Within the study of a molecule's splitting in DFT (r2SCAN, on a path from the gas that only a learned potential relaxed), a (201) slab of Ti4N [Cmmm, no. 65] (remark: on (201)) is found to have a r2SCAN activation energy for H2 dissociation from the gas phase of 0 eV.
Within r²SCAN, a (01-11) slab of α-tantalum hemicarbide (remark: on (01−11), with the saddle 0.18 eV below the gas) is found to have a r2SCAN activation energy for H2 dissociation from the gas phase of 0 eV.